Computed values

* Eu2GaI (europium gallium iodide) (space group P21/m): r²SCAN+rVV10 avg. Bader charge (Eu) 1.11 e, avg. Bader charge (Ga) -1.36 e, avg. Bader charge (I) -0.87 e